Simulation summary

zinc blende AlSb, (110) surface plane, thickness t = 6.5 Å by DFT (PBE) (remark: doubtful: it includes the strain energy of another functional's geometry) → surface energy 0.6 J m⁻²
orthorhombic ZrGeTe4 (Cmc21), (110) surface plane, thickness t = 11.6 Å by PET-MAD-S 1.6+D3(BJ) (machine-learned potential) → surface energy 0.8 J m⁻²
orthorhombic ordered RuP0.5As0.5 (Pmc21), (010) surface plane, thickness t = 19.4 Å by PET-OMat-S (machine-learned potential) → surface energy 1.9 J m⁻²
rhombohedral Pt3Mg2O8 (R-3m), (0001) surface plane, thickness t = 4.8 Å by DFT (PBE) (remark: doubtful: it includes the strain energy of another functional's geometry) → surface energy 1.0 J m⁻²
WN2 (P-6m2), (11-20) surface, 5.8 Å film by DFT (PBE) (remark: doubtful: it includes the strain energy of another functional's geometry) → surface energy 3.5 J m⁻²
rhombohedral CrCuS2 (R3m), (11-20) surface plane, thickness t = 7.0 Å by MACE-MPA-0 (machine-learned potential) → surface energy 0.5 J m⁻²
cubic Ti (Fm-3m), (001) surface plane, thickness t = 18.3 Å by DFT (r2SCAN) → surface energy 1.8 J m⁻²; vs lab value: Ti (P63/mmc): mean surface energy = 1.7 J/m²
face-centered cubic Al, (110) surface plane, thickness t = 5.7 Å by DFT (PBEsol) → surface energy 1.0 J m⁻²; vs lab value: Al (Fm-3m): mean surface energy = 0.98 J/m²